Calculated properties

[PBEsol] molybdenum iron carbide Mo₁₂Fe₁₂C₅ in F4̄3m: crystal density = 9.50 g/cc, decomposition energy ΔEd (compound minus competing phases) = 51 meV/atom, total density of states (TDOS) at EF = 0.79 per eV per atom
[r2SCAN] PtGeO₃ in Pnma: crystal density = 8.95 g/cc, decomposition energy ΔEd (compound minus competing phases) = 249 meV/atom, E_coh per atom = 4.66 eV per atom